DFT results

F$_{6}$NiRh [R-3] by DFT-HSE06 => calculated band gap 2.00 eV
Ti2S3 [R-3c], on the lattice of V2S3 by DFT-HSE06 => calculated band gap 0.00 eV
C$_{10}$H$_{10}$Br$_{4}$N$_{2}$Zn [P2$_{1}$/c], lattice fixed to that of C$_{10}$H$_{10}$Cl$_{4}$N$_{2}$Zn by OFR2 => calculated band gap 1.85 eV
monoclinic Li2HgGeS3Se [Cc, No. 9] by DFT-r2SCAN => calculated band gap 1.84 eV
NaAgGa2Se4 [I-42m] by DFT-HSE06 => calculated band gap 1.48 eV
ordered Mo$_{0.75}$W$_{0.25}$S$_{3}$ [Cm] by DFT-HSE06 => calculated band gap 1.17 eV
C$_{10}$H$_{6}$I$_{2}$N$_{2}$O$_{4}$ [P-1] by r2SCAN+D4 => calculated band gap 1.38 eV
perovskite BiO$_{3}$Sr, +3% biaxial (010) strain at constant perpendicular cell length by M06-HF => calculated band gap 6.43 eV
CoV [Pm-3m] by SCAN => calculated band gap 0.00 eV
Pb2SnSiSb4 [I-4], at 1.5 GPa by DFT-PBEsol => calculated band gap 0.00 eV
Pb5S2SeTe2 [I4mm], at 2 GPa by evGW0@PBEsol => calculated band gap 0.55 eV
Mg$_{2}$Pd$_{3}$Pt$_{9}$Sc$_{2}$ [Cm], Cm ordering, 42% unlike pairs by HISS => calculated band gap 0.00 eV